DFT-r2SCAN predicts that monoclinic Co3Mo2Rh3 in Pm (remark: doubtful: it includes the strain energy of another functional's geometry) has a mixing energy relative to MoCo3 and MoRh3 in the P63/mmc structure of -0.360 meV/atom.